exchange reaction HfI4(g) + BCl3(g) → HfClI3(g) + BCl2I(g) by ωB97X-D3(BJ) -> length of the reacting Hf–I bond in the first reactant 2.64 angstrom, first-reactant Mayer bond order for the Hf–I bond that undergoes reaction 1.26, net charge on the Hf atom in reactant 1 by Hirshfeld partitioning 0.39 e, B–Cl bond length (reacting bond, second reactant) 1.74 angstrom, BO_Mayer(B–Cl) of the reacting bond in reactant 2 1.33, Hirshfeld atomic charge q(B) in the second reactant 0.16 e